Computed values

bare GaN(10-10), O atom (bonded to H and C; donating an H bond to N) of intact adsorbed HCOOH, coverage 1.01 per nm² by PBEsol ΔSCF on r2SCAN+rVV10 geometries (remark: not checked against measurements; at best metastable, as a reacted form is lower) → XPS chemical shift of O 1s vs. O bonded to H and C in the free HCOOH molecule -3.84 eV
cubic indium(III) oxide, F-Ga pair (F_i–Ga_In), charge 0, spin 1/2, on the In site with 6 O at a mean 2.18 Å, about C1 symmetry, nucleus: O with 1 Ga at 2.12 Å and 3 In at 2.16 to 2.21 Å, 2.49 Å from the atom with the most spin by PBEsol on HSE06 geometries → ¹⁷O isotropic hyperfine coupling constant -17.1 MHz, ¹⁷O anisotropic HFCC A_aniso (A∥ = A_iso + 2A_aniso) -26.5 MHz, ¹⁷O nuclear quadrupole coupling e²Qq/h -1.56 MHz, local spin population from Voronoi analysis 0.166 electrons
H-transfer step AlH3(N(CH3)3)* → AlH2(N(CH3)3)* + H* on Rh(111) carrying 11.9 preadsorbed Al per nm², 1.01 nm² cell by harmonic transition-state theory on optB88-vdW//rev-vdW-DF2 (remark: the same calculation in rev-vdW-DF2 missed its lab check on clean surfaces' barriers; the barrier may be too high, as the path starts above the reactants' lowest state; the surface itself rearranges; the layer rearranges into a higher form than its reference, and a lower one may exist; the search may have missed a lower arrangement of the layer; may be too fast, as any rise to the separated fragments isn't counted) → log10 of the forward rate constant in s⁻¹ at 200 °C 4.8, log10 of the forward rate constant in s⁻¹ at 300 °C 6.2, log10 of the forward rate constant in s⁻¹ at 400 °C 7.3, log10 of the reactive sticking coefficient at 300 °C 0.0
yttrium-doped AlN, rocksalt phase, doping level 16.7% of cation sites, stress-free, one quasi-random Al40Y8N48 cell by r2SCAN+rVV10 (remark: this method missed its lab check) → ΔE vs. wurtzite (B4) 421.3 meV per formula unit
hydroxylated alpha-phase Al2O3 (1-102) carrying terminal OH at 4.1 nm⁻² and bridging OH at 4.1 nm⁻², ordered monolayer of the silanetriol C18H40O3Si (O-H* + R-Si(OH)3 → O-Si(OH)2R* + H2O, R = octadecyl), 4.11 molecules per nm², 1 per cell by r2SCAN+rVV10 on rev-vdW-DF2 geometries (remark: this kind of calculation missed its lab check; such changes were mostly too negative; the silanes aren't cross-linked) → work function shift relative to the uncoated surface, from the vacuum potential step in the absence of band bending -0.12 eV
a bilayer of GaSe-type Ga2SSe (Se-Ga-Ga-S from the bottom) on PtSe2 in AbC BccB stacking, sites lettered from the bottom, anions in capitals, strained to a common lattice by rev-vdW-DF2 (remark: not checked against measurements) → valence band maximum with respect to the top-surface vacuum level -5.809 eV, CB edge position vs. top vacuum level -4.642 eV
TiSi (Pnma), interstitial V by optB86b-vdW on r2SCAN geometries (remark: not checked against measurements) → dissolution energy of V, referenced to bulk V 4.35 eV
gaseous SnMe3(SMe), name: (methanethiolato)trimethyltin by G0W0@ωB97X-D3(BJ)//ωB97X-D3(BJ) (remark: not checked against measurements) → vertical ionization energy from occupied level 8 (counted from the HOMO, degenerate levels as one) 15.4 eV, vertical ionization energy from occupied level 9 (counted from the HOMO, degenerate levels as one) 19.8 eV, vertical ionization energy from occupied level 10 (counted from the HOMO, degenerate levels as one) 22.0 eV, vertical ionization energy from occupied level 11 (counted from the HOMO, degenerate levels as one) 22.5 eV, vertical ionization energy from occupied level 12 (counted from the HOMO, degenerate levels as one) 23.9 eV
β-Si3N4 (P63/m), Si on N's site next to Si on N's site, in its lowest form at each charge by DD-r2SCAN (remark: the pair may not be bound; not checked against measurements) → E(0/2+) - E_VBM 1.69 eV, pressure derivative of the (+2/0) level position above the valence-band maximum 0 meV/GPa, rate of change with pressure of E_C − E_T for the (+2/0) level 14 meV/GPa
clean NiSi(010) (Pnma setting, b the shortest axis), C atom (bonded to 3 H and C; one of 2 alike) of intact adsorbed AlMe2(OiPr), coverage 0.44 per nm² by r2SCAN+rVV10 (remark: the thin slab distorts; the surface is metastable, as it has a lower form; at best metastable, as a reacted form is lower) → length of the C–H bond 1.09 Å, C–C bond length 1.51 Å, Δz above the uppermost heavy atom of the adsorbate-free surface 3.1 Å
gaseous InC13H27O2 in the saturated vapor over solid In2(C5H9O2)2(C4H9)4 (C5H9O2 has SMILES [O-]CC1CCCO1, C4H9 has SMILES [CH2-]C(C)C), molecular crystal, space group P-1, 1 formula unit per primitive cell, hypothetical packing copied from the Al analogue by PBE0-D4//rev-vdW-DF2 (remark: the same calculation in rev-vdW-DF2 missed its lab check on differences between like compounds; melting and decomposition are ignored; this method overstates metal-organics' vapor pressures, on average over tenfold) → amount fraction at the temperature at which the equilibrium vapour pressure is 1 Torr 0.00029
ordered Hf0.5Zr0.5O2 (Pc, no. 7), Sr-Sc pair (Sr_Hf–Sc_Hf), polar orthorhombic phase, Hf and Zr in alternate (001) planes, charge 0, spin 1/2, about C1 symmetry, nucleus: Sr with 8 O at 2.32 to 3.12 Å, part of the defect, 2.32 Å from the atom with the most spin by DD-PBE0 on HSE06 geometries (remark: a lower, rearranged state exists) → nuclear quadrupole coupling constant of ⁸⁷Sr 53.1 MHz, local spin population from Voronoi analysis 0.022 electrons
α-quartz SiO2(0001) with 9.7 geminal silanols per nm², etch step (*O)2SiCl2 + HCl(g) + H2O(g) → (*O)SiCl3 + *OH + H2O(g) (HCl breaking the Si-O back bond, with H2O as the proton's relay), 1.44 nm² cell by transition-state theory on HSE06-D3(BJ)//r2SCAN+rVV10 with a ωB97M-V cluster correction (remark: r2SCAN+rVV10 missed its lab check on barriers; a lower path may exist; a proton is already shared or passed in the adsorbed state) → log10 of the rate constant in s⁻¹ for passage from the adsorbed state through the TS at 25 °C -25.2, log10 of the rate constant in s⁻¹ for passage from the adsorbed state through the TS at 250 °C -9.6, log10 of the rate constant in s⁻¹ for passage from the adsorbed state through the TS at 600 °C -1.3
ZrO2:Sn (Pca2₁, Sn on 6.25% of cation sites), (001) film at -2% biaxial strain, one quasi-random Zr30Sn2O64 cell, lowest unconstrained path found for polarization reversal in 32 formula units by DFT-r2SCAN (remark: not checked against measurements; the path passes a structure below both polar states) → polarization switching barrier 27.7 meV per formula unit
the aqueous cleavage of the Si-Ge bond of SiH(OH)2-GeH3 (a cluster model of SiGe) by HF2⁻ with NH4⁺, 3 further explicit waters, etchant at 1 mol/L, its parts already together, associative path by ωB97M-V/SMD//B3LYP-D4 (remark: this method missed its lab check; ωB97M-V's barriers for Ge and SiGe are far above those from measured etch rates) → in vacuo electronic energy contribution to the free energy of activation at 25 °C -14.9 kJ mol⁻¹, continuum solvation contribution to the Gibbs energy of activation at 25 °C -0.2 kJ mol⁻¹, zero-point component ΔE_ZPE of the Gibbs activation energy at 25 °C 12.2 kJ mol⁻¹, thermal contribution to the activation enthalpy (excluding zero-point energy) at 25 °C -3.3 kJ mol⁻¹, -TΔS term in the Gibbs free energy barrier at 25 °C 58.8 kJ mol⁻¹
hydroxylated hexagonal La2O3(0001), with 10.0 OH per nm², reaction O-AlMeCl* + H2O → O-AlCl(OH)* + CH4 (co-reactant's ligand exchange; following O-H* + AlMe2Cl → O-AlMeCl* + CH4; the grafted Al is bonded to one O and one OH of the surface), 1.20 nm² cell by ωB97M-V//r2SCAN+rVV10 (remark: r2SCAN+rVV10 missed its lab check on barriers; a higher saddle may lie on the way; the barrier may be largely the molecule's release from another site; the saddle covers only a later part of the step) → transition-state energy relative to the adsorbed state 1.35 eV, E_TS − E(separated reactants) 0.51 eV
rhombohedral Bi2Te3 (R-3m), interstitial O by DFT-HSE06 (remark: a lower state may be missing; a further charge may be stable; a charge may not be stable; this method missed its lab check) → max. stable charge state q 0.00 e, lowest stable charge state -2 e
amorphous Na2Si2O5, one Ar atom, at one cell's lowest site, centred 2.35 Å from the nearest atom of the undisturbed glass, closest contact Ar to Na 2.73 Å by PBE0-D3(BJ) on r2SCAN+rVV10 geometries (remark: not checked against measurements; a learned potential made the glass) → incorporation energy relative to the isolated gas species (negative if bound) 0.37 eV
β-Ga2O3 (C2/m), Hf on Ga's site next to a vacancy of Ga, on the Ga site with 4 O neighbours at a mean 1.84 Å and the Ga site with 4 O neighbours at a mean 1.84 Å, net spin 2 μB at charge 0 and 1 μB at charge -1 by DD-r2SCAN (remark: it has rearranged away from the named sites; one charge is never the lowest (negative U); such values missed their lab check) → energy released on relaxing charge state 0 from the equilibrium geometry of charge state -1 to its own 1.38 eV, Huang–Rhys factor S for relaxation in charge state 0 from the geometry of charge state -1 35, effective phonon frequency ħΩ for charge state 0 in the 0/-1 configuration coordinate diagram 34 meV, energy released on relaxing charge state -1 from the equilibrium geometry of charge state 0 to its own 1.39 eV, Huang–Rhys factor S for relaxation in charge state -1 from the geometry of charge state 0 33, effective phonon frequency ħΩ for charge state -1 in the 0/-1 configuration coordinate diagram 37 meV
h-boron nitride, C-B pair (C_N–B_N), at the measured lattice, charge 0, spin 1/2, about C1 symmetry, nucleus: C with 4 B at 1.50 to 1.87 Å, part of the defect, 1.87 Å from the atom with the most spin by DD-PBE0 on HSE06 geometries → A_iso(¹³C) 12.6 MHz, ¹³C anisotropic hyperfine parameter b (A∥ = a + 2b) 9.27 MHz, local spin population from Voronoi analysis 0.075 electrons
Pr-doped, O-deficient tetragonal HfO2 (P42/nmc) with Pr on 12.5% of cation sites and compensating vacancies on 3.12% of O sites, stress-free, one quasi-random Hf28Pr4O62 cell by HSE06 on r2SCAN+rVV10 geometries (remark: the same calculation in r2SCAN+rVV10 missed its lab check; the polar phase is strongly distorted; the tetragonal cell is distorted, and is tetragonal only on average) → energy relative to the polar orthorhombic Pca2_1 phase -9.3 meV per formula unit
W interstitial in a-HfO2, charge +3, Fermi level at mid-gap, mean over cells' lowest sites by HSE06 on r2SCAN geometries (remark: not checked against measurements; a learned potential made the glass) → solution energy (atomic W reference) -6.07 eV
pre-reaction complex of the gas-phase ligand exchange AlHCl2 + BH3 → AlH2Cl + BH2Cl, singlet by PW6B95-D3(BJ)//ωB97X-D3(BJ) (remark: not checked against measurements) → ΔH(298 K) relative to separated reactants -157.8 kJ mol⁻¹
MgZnO2, Pmc2₁ phase, with 3.12% of O replaced by H (1.3 × 10^21 cm^-3), ordered alloy, periodic array of neutral dopants, site beside 2 Mg and 2 Zn, at the undoped r2SCAN lattice, site symmetry m, no spin-orbit coupling by DFT-r2SCAN (remark: the same calculation in HSE06 missed its lab check; another form is close in energy, and other methods may prefer it) → optical m* for n-type carriers 0.637 m₀, Drude plasma frequency 1.69 eV